Computed values

r²SCAN, with independent particles run on AlReSc2 (Fm-3m) finished: film extinction coefficient at 365 nm = 2.91, thin-film refractive index (n) at λ = 365 nm = 3.27
HSE06 run on Mg2KCsH2F4 (Pmmm) finished: calculated smallest direct band-gap energy E_g,dir = 6.73 eV, calculated band gap in the presence of spin-orbit coupling = 6.73 eV
rev-vdW-DF2 run on Bi2AsS2 (C2/m) finished: net magnetic moment μ = 0.0 Bohr magnetons per atom
anisotropic Eliashberg theory in r²SCAN run on Ti4N3 (C2/m) finished: anisotropic Eliashberg Tc with the r2SCAN functional (incl. SOC correction, if any) = 0.9 K
HSE06 run on chalcopyrite SnZnAs2 finished: formation energy from the elements = -0.3 eV per atom [observed: formation enthalpy -58.6 kJ/mol]
HSE06, on the structure from r²SCAN+U run on Be4CuO5 (P42/mmc) finished: high-frequency dielectric constant ε_∞ = 3.44
r²SCAN run on CaNb2CN2 (R-3m) finished: net magnetic moment μ = 0.0 Bohr magnetons per atom
G0W0 from r²SCAN run on AlZn3 (R-3m) finished: inelastic lifetime τ of 2 eV electrons in the G0W0 approximation = 14.0 fs, electron inelastic mean free path λ at 2 eV in the G0W0 approximation = 19.4 nm, electron inelastic mean free path λ at 5 eV in the G0W0 approximation = 4.5 nm, G0W0 hole lifetime at 2 eV = 13.6 fs, hole λ_inel (2 eV, G₀W₀) = 15.0 nm
r²SCAN run on Mo2Li3N4 (R-3m) finished: volume = 9 Å^3/atom
PBEsol run on BeCaGe (P-6m2) finished: formation energy from the elements = -0.4 eV per atom
r²SCAN run on TaCu2AgTe4 (P-42m) finished: net magnetic moment μ = 0.0 Bohr magnetons per atom
PBEsol run on TaTlO3 (Pm-3m) finished: formation energy from the elements = -2.2 eV per atom
r²SCAN run on AgPd2Co (P-6m2) finished: volume = 15 Å^3/atom
r²SCAN run on Cs2PdC2 (P-3m1) finished: shear modulus G = 12 GPa, Young's modulus = 33 GPa
r²SCAN+rVV10 run on Se5S (C2), temperature: 300 finished: c-axis phonon thermal conductivity κ_ph at T = 300 K (Boltzmann transport equation, r²SCAN meta-GGA) = 2.94 W/(m·K)
PBEsol run on LiCuSb (F-43m) finished: formation energy from the elements = -0.3 eV per atom